Calculated properties

Ca2Pd5InGe2 [P4/mbm, #127] by r2SCAN meta-GGA => Ca 3d PDOS at E_F (states/eV/Ca atom) 0.20, Pd 4d PDOS at E_F (states/eV/Pd atom) 0.23, In 5s PDOS at E_F (states/eV/In atom) 0.083, In 5p PDOS at E_F (states/eV/In atom) 0.26, Ge 4s PDOS at E_F (states/eV/Ge atom) 0.081, Ge 4p PDOS at E_F (states/eV/Ge atom) 0.52
V4MnSi3 [I4/mcm, #140] by r2SCAN meta-GGA => number of 3d electrons per vanadium atom in filled states 4.1, normalized first moment of the occupied V 3d projected density of states about E_F -1.91 eV, number of 3d electrons per manganese atom in filled states 5.8, normalized first moment of the occupied Mn 3d projected density of states about E_F -2.55 eV, number of 3p electrons per silicon atom in filled states 3.1, normalized first moment of the occupied Si 3p projected density of states about E_F -3.91 eV